DFT results

Q: What does r2SCAN give for Au₄ScCa₃ (space group P4/mmm) (-4.5% (001) biaxial strain, out-of-plane dimension fixed)?
A: The electronic density of states near the Fermi level (within about 0.2 eV) is 0.611 states/eV per atom and the mean biaxial stress (tension positive) is -8.222 GPa.

Task: estimate the HSE06 result for Ca3PbSe4 (space group Imma).
Answer: density ρ 4.912 g cm⁻³, mean nearest-neighbour distance 2.975 Å, a-axis lattice constant 6.017 Å, unit cell dimension b 6.019 Å and unit-cell edge length c 24.02 Å

Q: What does r2SCAN give for Al₃Rh₂Fe (space group P4/mmm)?
A: The formation energy is -0.85 eV atom⁻¹.

Task: estimate the PBEsol result for IrGe (space group Pnma).
Answer: bulk modulus B0 192 GPa

Q: What does PBEsol give for Hg₃PbTe₄ (space group R3m) (remark: doubtful: the gap is so narrow that the bands may be crossed or inverted)?
A: The calculated VBM–CBM gap is 0.06 eV.

Task: estimate the PBEsol result for Al₆NiPt₅ (space group Cmmm).
Answer: volume per atom 13.9 Å³ per atom

Task: estimate the MACE-MPA-0 (machine-learned potential) result for Y₅C (space group R3̄m) (uniaxial strain ε = +2.4% along [11̄00]).
Answer: volume per atom 28.1 Å³ per atom

Q: What does OFR2 give for Ni₅Pt₂Co (space group I4/mmm) (uniaxial strain ε = +1.5% along [001])?
A: The electronic density of states near the Fermi level (within about 0.2 eV) is 1.170 states/eV per atom, the electron spin polarization in an energy window around EF is -66.82 % and the highest spin moment of any atom is 1.948 μB.